DFT results

When fluorine interstitial migration in TiSi (Pnma, no. 62) is calculated with r2SCAN+rVV10 on rescaled r2SCAN geometries (remark: not checked against measurements), the migration barrier for diffusion along [010] (without zero-point energy) is 0.83 eV and the migration barrier for diffusion along [010] (with zero-point energy from r2SCAN) is 0.81 eV.